First-principles data

Ti2MnFe (Pm-3m); HISS; net magnetic moment 0.17 μB per atom
InAl<sub>3</sub>S<sub>4</sub> (#186), +2% isotropic strain within the (0001) plane; HSE06+D3; theoretical band gap 2.11 eV
C<sub>6</sub>H<sub>11</sub>AuCl<sub>2</sub>S<sub>3</sub> (#19), ε = +2% along [001], all other strain components zero; rVV10; hole mass (harmonic mean over directions) 4.936 m_e; energy relative to the unstrained cell 0.322 meV/atom; uniaxial stress, positive in tension 0.408 GPa
Ge<sub>2</sub>TiCl<sub>7</sub>F (#8); r2SCAN (remark: doubtful: it includes the strain energy of another functional's geometry); formation energy -1.47 eV per atom
In<sub>3</sub>GaBSb<sub>5</sub> (#160), -1% strain applied along the [0001] axis; PET-MAD-S 1.6 (machine-learned potential); energy relative to the unstrained cell 0.776 meV/atom; uniaxial stress, positive in tension -0.836 GPa
BaNiO3-type BaTiSe<sub>3</sub>, -1% strain applied along the [0001] axis; rMS-RPBEl (remark: doubtful); density of states within about 0.2 eV of the Fermi level 0.319 states/eV per atom
C<sub>10</sub>H<sub>12</sub>P<sub>2</sub> (#2); PET-OMat-S+D3(BJ) (machine-learned potential) (remark: doubtful: it relaxed to a cell whose proportions differ from the given one's by over 8%); formation energy -0.03 eV per atom
La<sub>2</sub>AgSb<sub>2</sub>O (#12); EV93; theoretical band gap 0.00 eV
Cu<sub>4</sub>CdHgCl<sub>8</sub> (#38), same cell size and shape as Cu<sub>4</sub>CdHgBr<sub>8</sub>; r2SCAN+D3(BJ); hole mass (harmonic mean over directions) 1.543 m_e
SrCaSnGeSe<sub>4</sub> (#1); r2SCAN+rVV10; formation energy -1.26 eV per atom
CaSbO<sub>3</sub> (#148); HSE06+D3(BJ); theoretical band gap 0.00 eV
Mn<sub>2</sub>PbAl (#123); MACE-MPA-0 (machine-learned potential) (remark: doubtful: it relaxed to a cell whose proportions differ from the given one's by over 8%; without LO-TO splitting); highest zone-center phonon frequency 265 cm⁻¹
YB (#63); WC; volume 17.7 Å³ per atom
Hf<sub>2</sub>Nb<sub>2</sub>C<sub>3</sub> (#12); LDA (remark: doubtful: it includes the strain energy of another functional's geometry); formation energy -0.86 eV per atom
C<sub>6</sub>H<sub>6</sub>INO (#4); rVV10; hole mass (harmonic mean over directions) 1.570 m_e
In<sub>4</sub>PSb<sub>3</sub> (#121), same cell size and shape as In<sub>4</sub>AsSb<sub>3</sub>; PET-OMAD-S (machine-learned potential); elastic constant C44 27.69 GPa; Poisson's ratio (Hill average) 0.281; longitudinal speed of sound in a polycrystal 3.541 km/s; transverse speed of sound in a polycrystal 1.955 km/s; elastic Debye temperature 202.5 K